Simulation summary

amorphous Zr92Hf8 oxynitride with 8% N by r2SCAN with HSE06's shift (remark: a learned potential made the glass) → calculated Tauc bandgap Eg 4.05 eV, n(633 nm) 2.283
amorphous Al62Si32Zr6 oxide by r2SCAN meta-GGA (remark: a learned potential made the glass) → static relative permittivity εr 7.04
melt-quenched amorphous (In2O3)0.438(MgO)0.328(Ga2O3)0.125(WO3)0.109 by r2SCAN meta-GGA (remark: a learned potential made the glass) → static relative permittivity εr 16.0
melt-quenched amorphous (ZnO)0.876(In2O3)0.124 by r2SCAN meta-GGA (remark: a learned potential made the glass) → static relative permittivity εr 12.6
melt-quenched amorphous (In2O3)0.389(MgO)0.292(GeO2)0.222(ZnO)0.097 by r2SCAN+rVV10 (remark: a learned potential made the glass) → mass density ρm 5.806 g cm⁻³, Young's modulus (Y) 109 GPa, average cation coordination 5.16, mean bond length 2.074 Å, formation energy -1.97 eV/atom
melt-quenched amorphous Ge25Sb24Te23Se28 by r2SCAN+rVV10 (remark: a learned potential made the glass) → mass density ρm 5.349 g cm⁻³, Young's modulus (Y) 24.3 GPa, ⟨CN⟩ 2.79, mean bond length 2.661 Å, formation energy -0.0509 eV/atom
melt-quenched amorphous (HfO2)0.71(Nb2O5)0.252(La2O3)0.039 by r2SCAN with HSE06's shift (remark: a learned potential made the glass) → calculated Tauc bandgap Eg 4.36 eV, n(633 nm) 2.143
melt-quenched amorphous (Y2O3)0.613(SrO)0.387 by r2SCAN meta-GGA (remark: a learned potential made the glass) → static relative permittivity εr 16.5
melt-quenched amorphous (HfO2)0.907(Al2O3)0.06(La2O3)0.033 by r2SCAN with HSE06's shift (remark: a learned potential made the glass) → calculated Tauc bandgap Eg 5.56 eV, n(633 nm) 2.062
amorphous Ge13.5Sb13Ga11Se62.5 by HSE06 hybrid DFT (remark: a learned potential made the glass) → calculated Eg excluding tail states 2.16 eV
melt-quenched amorphous (Al2O3)0.372(SiO2)0.54(P2O5)0.088 by r2SCAN+rVV10 (remark: a learned potential made the glass) → mass density ρm 2.610 g cm⁻³, Young's modulus (Y) 91.1 GPa, average cation coordination 4.15, mean bond length 1.695 Å, formation energy -2.98 eV/atom
melt-quenched amorphous (In2O3)0.613(ZnO)0.387 by r2SCAN+rVV10 (remark: a learned potential made the glass) → mass density ρm 6.646 g cm⁻³, Young's modulus (Y) 109 GPa, average cation coordination 5.25, mean bond length 2.128 Å, formation energy -1.73 eV/atom
melt-quenched amorphous (SiO2)0.755(GeO2)0.181(Al2O3)0.064 by r2SCAN with HSE06's shift (remark: a learned potential made the glass) → calculated Tauc bandgap Eg 5.98 eV, n(633 nm) 1.505
melt-quenched amorphous (ZnO)0.55(SnO2)0.45 by r2SCAN with HSE06's shift (remark: a learned potential made the glass) → n(633 nm) 2.077
melt-quenched amorphous Ge11Si11As30Te48 by r2SCAN with HSE06's shift (remark: a learned potential made the glass; this method failed a lab check: Tauc gap, between like materials) → calculated Tauc bandgap Eg 0.781 eV
melt-quenched amorphous (Al2O3)0.279(In2O3)0.191(SnO2)0.353(ZnO)0.176 by r2SCAN meta-GGA (remark: a learned potential made the glass) → static relative permittivity εr 13.1
melt-quenched amorphous (SnO2)0.773(Al2O3)0.166(In2O3)0.061 by r2SCAN+rVV10 (remark: a learned potential made the glass) → mass density ρm 5.917 g cm⁻³, Young's modulus (Y) 132 GPa, average cation coordination 5.58, mean bond length 2.022 Å, formation energy -2.09 eV/atom
melt-quenched amorphous Si0.84Al0.16O1.42N0.333 by r2SCAN meta-GGA (remark: a learned potential made the glass) → static relative permittivity εr 5.34
amorphous Si71C29 at 2.306 g/cm³ by r2SCAN+rVV10 (remark: a learned potential made the glass) → Young's modulus (Y) 134 GPa, mean bond length 2.115 Å, formation energy 0.297 eV/atom, pressure (−Tr(σ)/3) -5.3 GPa
melt-quenched amorphous (SiO2)0.667(La2O3)0.227(B2O3)0.107 by r2SCAN+rVV10 (remark: a learned potential made the glass) → mass density ρm 3.945 g cm⁻³, Young's modulus (Y) 67.6 GPa, average cation coordination 4.96, mean bond length 2.042 Å, formation energy -3.22 eV/atom
amorphous Ti55Ta35Co10 by r2SCAN meta-GGA (remark: a learned potential made the glass) → mass density ρm 9.386 g cm⁻³, ⟨CN⟩ 12.5, mean bond length 2.889 Å, formation energy 0.0849 eV/atom
melt-quenched amorphous As36Se57S7 by r2SCAN+rVV10 (remark: a learned potential made the glass) → mass density ρm 4.230 g cm⁻³, Young's modulus (Y) 14.9 GPa, ⟨CN⟩ 2.36, mean bond length 2.404 Å, formation energy -0.0263 eV/atom
amorphous Ta84Nb16 oxide by r2SCAN+rVV10 (remark: a learned potential made the glass) → mass density ρm 6.925 g cm⁻³, Young's modulus (Y) 91.8 GPa, average cation coordination 5.65, mean bond length 1.956 Å, formation energy -3.00 eV/atom
amorphous Al72Si13Ti8Hf7 oxide by r2SCAN+rVV10 (remark: a learned potential made the glass) → mass density ρm 3.728 g cm⁻³, Young's modulus (Y) 149 GPa, average cation coordination 4.77, mean bond length 1.833 Å, formation energy -3.22 eV/atom
melt-quenched amorphous (In2O3)0.316(SnO2)0.342(ZnO)0.342 by r2SCAN+rVV10 (remark: a learned potential made the glass) → mass density ρm 6.667 g cm⁻³, Young's modulus (Y) 119 GPa, average cation coordination 5.49, mean bond length 2.107 Å, formation energy -1.74 eV/atom
melt-quenched amorphous (SiO2)0.82(La2O3)0.06(BaO)0.087(K2O)0.033 by r2SCAN meta-GGA (remark: a learned potential made the glass) → static relative permittivity εr 7.42
melt-quenched amorphous Si45C23N11H21 (at.%, mass density 2.408 g cm⁻³) by r2SCAN with HSE06's shift (remark: a learned potential made the glass; this method failed a lab check: refractive index) → n(633 nm) 2.616
melt-quenched amorphous (Al2O3)0.642(La2O3)0.245(TiO2)0.113 by r2SCAN with HSE06's shift (remark: a learned potential made the glass) → calculated Tauc bandgap Eg 4.83 eV, n(633 nm) 1.828
amorphous Si15Ga5Se80 by r2SCAN+D3 (remark: a learned potential made the glass) → formation energy -0.206 eV/atom
melt-quenched amorphous La0.88Hf0.12O1.174N0.258 by r2SCAN meta-GGA (remark: a learned potential made the glass) → static relative permittivity εr 25.8
amorphous Ta71Si24Al5 oxide by r2SCAN meta-GGA (remark: a learned potential made the glass) → static relative permittivity εr 11.6
melt-quenched amorphous (MgO)0.441(HfO2)0.429(Al2O3)0.13 by r2SCAN meta-GGA (remark: a learned potential made the glass) → static relative permittivity εr 14.0